Computed values

Calculations on Ba₃TiO₅ (I4/mcm, no. 140) ((110)-plane biaxial strain: -1%) with DFT-PBE yield a strain normal to the (110) plane of 0.919 %.
With DFT-PBEsol, we obtain for tetragonal Mo₅Si₃ (I4/mcm, no. 140) ((110)-plane biaxial strain: +1.5%) a strain normal to the (110) plane of -1.022 %.
Calculations on RuNiCu₃ (I4mm, no. 107) ((110)-plane biaxial strain: -0.8%) with DFT-r2SCAN yield a strain normal to the (110) plane of 1.015 %.
With DFT-PBE, we obtain for Ruddlesden–Popper K₂La₂Ti₃O₁₀ ((110)-plane biaxial strain: +1.6%) a strain normal to the (110) plane of -0.738 %.
With DFT-PBEsol, we obtain for Bi₂O₂Se (I4/mmm, no. 139) ((110)-plane biaxial strain: +1.2%) a strain normal to the (110) plane of -0.677 %.
Calculations on Cs2SiCl2F4 (I4/mmm) (+1% biaxial strain in the (110) plane) with DFT-r2SCAN yield a strain normal to the (110) plane of -0.761 %.
Calculations on Hf₂AuCuSi₄ (P-4m2, no. 115) ((110)-plane biaxial strain: +0.8%) with DFT-PBEsol yield a strain normal to the (110) plane of -0.431 %.
Calculations on ordered KTa₀.₅Nb₀.₅O₃ (P4/mmm, no. 123) ((110)-plane biaxial strain: -0.5%) with DFT-PBEsol yield a strain normal to the (110) plane of 0.338 %.
With DFT-PBEsol, we obtain for SrCuNiAs₂ (I-4m2, no. 119) ((110)-plane biaxial strain: +2.25%) a strain normal to the (110) plane of -1.983 %.
With DFT-PBEsol, we obtain for tetragonal AgInS₂ ((110)-plane biaxial strain: +1%) a strain normal to the (110) plane of -1.076 %.
With DFT-PBEsol, we obtain for Ti4Co5Ni (P4/mmm) (+0.5% biaxial strain in the (110) plane) a strain normal to the (110) plane of -0.406 %.
Calculations on RuIrSi₄ (P4/mmm, no. 123) ((110)-plane biaxial strain: +1%) with DFT-PBE yield a strain normal to the (110) plane of -1.698 %.
Calculations on Cs₂PbSnBr₆ (P4/mmm, no. 123) ((110)-plane biaxial strain: -2.4%) with DFT-PBE yield a strain normal to the (110) plane of 2.242 %.
With DFT-PBE, we obtain for tetragonal Mo₂N ((110)-plane biaxial strain: +1%) a strain normal to the (110) plane of -0.794 %.
With DFT-PBE, we obtain for Ni₅Au₃ (I4/mmm, no. 139) ((110)-plane biaxial strain: -3%) a strain normal to the (110) plane of 3.744 %.
Calculations on Zr3TiO8 (I-42m) (+1% biaxial strain in the (110) plane) with DFT-PBEsol yield a strain normal to the (110) plane of -1.395 %.